First-principles data

| Formula | Case | Method | Remark | Result |
|---|---|---|---|---|
| cation-codoped polar orthorhombic HfO₂ containing Sc (12.5% of cation sites) and Mo (6.25% of cation sites) | fully relaxed Hf₂₆Sc₄Mo₂O₆₄ supercell, one special quasi-random structure | r²SCAN+rVV10 | - | average effective coordination number of Sc 6.5; mean bond length around Sc 2.148 angstrom; average effective coordination number of Hf 6.6; mean bond length around Hf 2.125 angstrom; average effective coordination number of Mo 5.4; mean bond length around Mo 1.917 angstrom |
| scandium-doped ZrO₂, monoclinic P21/c polymorph, 12.5% cation-site substitution, 3.12% of O sites vacant as compensation | in-plane cell vectors of the polar phase's (111) plane scaled by +2% biaxial strain, own orientation of lowest energy, one special quasi-random Zr₂₈Sc₄O₆₂ cell | r²SCAN+rVV10 | - | average effective coordination number of Sc 6.1; mean bond length around Sc 2.125 angstrom; average effective coordination number of Zr 6.5; mean bond length around Zr 2.133 angstrom; average effective coordination number of O 3.4; mean bond length around O 2.130 angstrom |
| Sc-V co-doped Pbcn HfO₂ (6.25 cat.% Sc, 6.25 cat.% V) | fully relaxed Hf₂₈Sc₂V₂O₆₄ supercell, one special quasi-random structure | r²SCAN+rVV10 | - | average effective coordination number of Sc 5.9; mean bond length around Sc 2.101 angstrom; average effective coordination number of Hf 5.7; mean bond length around Hf 2.075 angstrom; average effective coordination number of V 4.9; mean bond length around V 1.842 angstrom |
| polar orthorhombic HfO₂ (space group 29) with cation-site Sc at 12.5% and compensating O vacancies on 3.12% of the O sublattice | film orientation (001), 0% biaxial strain, Hf₂₈Sc₄O₆₂ simulation cell, one quasi-random structure | r²SCAN+rVV10 | - | average effective coordination number of Sc 6.1; mean bond length around Sc 2.126 angstrom; average effective coordination number of Hf 6.6; mean bond length around Hf 2.125 angstrom; average effective coordination number of O 3.4; mean bond length around O 2.125 angstrom |
| t-phase Hf₀.₅Zr₀.₅O₂ (space group P42/nmc) with 6.25 cation% Sc and 6.25 cation% P | fully relaxed Hf₁₄Zr₁₄Sc₂P₂O₆₄ supercell, one special quasi-random structure | r²SCAN+rVV10 | the tetragonal cell is distorted, and is tetragonal only on average | average effective coordination number of Sc 6.4; mean bond length around Sc 2.156 angstrom; average effective coordination number of Hf 6.3; mean bond length around Hf 2.118 angstrom; average effective coordination number of Zr 6.4; mean bond length around Zr 2.138 angstrom |